HISS gives Tl2CrFI3 in Immm, #71 a largest on-site spin moment of 3.358 μ_B.
DFT (PBEsol) predicts that a (001) slab of tantalum niobium carbide (Ta2NbC3) in Cmcm, #63 (8.9 Å thick film) has a surface energy of 1.81 J/m².
rev-vdW-DF2 gives lanthanum zirconium nickel boride (LaZrNi8B2) in P6/mmm, #191 a D(E) averaged from about 0.4 eV below to about 0.4 eV above EF of 0.614 states/eV per atom.
PET-OMAD-S (machine-learned potential) predicts that the Rh-In compound Rh2In3 in P-3m1, #164 has a Hill shear modulus of 46.83 GPa, an E_Hill of 124.7 GPa, an elastic constant C11 of 184.2 GPa, an elastic constant C12 of 97.47 GPa, an elastic constant C13 of 80.01 GPa and an elastic constant C33 of 229.1 GPa.
DFT-LDA gives Ag2HgSiS2Se2 in C2, #5 a theoretical widest gap in the density of states around EF of 0.212 eV and a theoretical gap between the highest occupied and lowest unoccupied levels of 0.212 eV.
PET-OMAD-S (machine-learned potential) gives the (100) surface of Au5Ag2Cu in I4/mmm (6.0 Å film) a surface energy of 1.28 J/m².
HSE06 hybrid DFT gives a (110) slab of Zr-Ir-Zn compound ZrIr2Zn in Fm-3m, #225 (4.4 Å thick film) a D(E) averaged from about 0.2 eV below to about 0.2 eV above EF of 0.454 states/eV per atom.
B1WC gives a substitutional Sb impurity at the Se site (SbSe) (5-fold site) in rubidium potassium iron selenide (RbKFe2Se4) in C2, #5 (1-in-16 replacement) a theoretical gap between the highest occupied and lowest unoccupied levels of 0.928 eV, a total spin magnetic moment of the cell of 1 μ_B and a largest on-site spin moment of 3.464 μ_B.
DFT (PBEsol) predicts that a substitutional Rh impurity at the Nb site (RhNb) in A15 Nb3Ir (1-in-24 replacement) has a substitution energy of 0.10 eV.
PET-OMat-S (machine-learned potential) gives a neutral missing vanadium atom (Va_V) (next to 3 C and 3 N) in Nb2VCN2 in P3m1, #156 (48-atom cell, μi = μi(pure element)) a defect formation energy of 3.56 eV.
DFT-LDA gives a (100) slab of W-Mo-Cr compound WMoCr in P4/nmm, #129 (4.6 Å thick film) (remark: doubtful) a D(E) averaged from about 0.2 eV below to about 0.2 eV above EF of 1.163 states/eV per atom.
r2SCAN+SOC predicts that scandium tin bismuth nitride (Sc4SnBiN2) in P-6m2, #187 has a D(E) averaged from about 0.4 eV below to about 0.4 eV above EF of 0.437 states/eV per atom.